Calculated properties

We ran GGA-PBEsol on RaNiCl6 (R-3m) (on the lattice of RaPdCl6) and found that its bulk modulus is 16 GPa.